First-principles data

According to r²SCAN+SOC, an Au atom occupying an Ag lattice site (AuAg) in AgSn3Zr5 (P6_3/mcm, No. 193) (substituted fraction x = 1/4) has a DOS near EF (about ±0.4 eV) of 0.691 states/eV per atom.

At the HSE06 level, a Ru atom occupying a Fe lattice site (RuFe) in Al8Fe4Sc (I4/mmm, No. 139) (substituted fraction x = 1/8) shows a DOS near EF (about ±0.4 eV) of 0.328 states/eV per atom, a spin polarisation in the vicinity of the Fermi level of -25.23 %, a total magnetic moment per cell of 15.83 Bohr magnetons and a max. atomic spin moment ms of 2.570 Bohr magnetons.

According to r²SCAN+rVV10, a neutral Mn-site vacancy (VMn) in Cu5MnPt2 (Pbam, No. 55) (supercell size: 32 atoms) has a DOS near EF (about ±0.4 eV) of 0.342 states/eV per atom, a spin polarisation in the vicinity of the Fermi level of 0.20 %, a total magnetic moment per cell of 4.786 Bohr magnetons and a max. atomic spin moment ms of 4.102 Bohr magnetons.

According to HSE06, a neutral Co vacancy in CoAl3 (Cmcm) (24-atom cell) has a DOS near EF (about ±0.4 eV) of 0.236 states/eV per atom.